First-principles data

[DFT-r2SCAN] BiC2GeHf4 (space group P-6m2): unit-cell parameter a = 3.365 Å, cell length c = 13.85 Å
[DFT-r2SCAN] Nb4RhPt3 (space group P4/mmm): unit-cell parameter a = 2.813 Å, cell length c = 16.21 Å, volumetric mass density = 13.72 g cm⁻³, mean nearest-neighbor separation = 2.799 Å, minimum atomic pair distance r_min = 2.776 Å